DFT results

Compound	Space group	Functional	Conduction-band effective mass [mₑ]
Hf2(PO4)2(SeO4)	Cc	DFT-r2SCAN	1.90